Crystal, Case, Method, Remark, Quadrupole coupling C_Q of ¹⁷O [MHz]
reduced-density amorphous InGaZnO4 (ρ = 5.24 g cm⁻³), "O atom (bonded to 1 In and 2 Ga; 1.81 Å from the defect) at interstitial H (charge -1; as a hydroxyl; nearest metals Ga at 2.3 Å, Zn at 2.6 Å, Ga at 2.7 Å, Ga at 3.0 Å and In at 3.6 Å)", LAK on r²SCAN geometries, "such values missed their lab check; a learned potential made the glass; metals trap two of the electrons, and in HSE06 such forms are almost never as stable as charge +1; the sign means little, as η is near 1", 3.95